First-principles data

[r²SCAN+D4] Na2RbCsS2 (P4mm): V/N = 28.9 Å³ per atom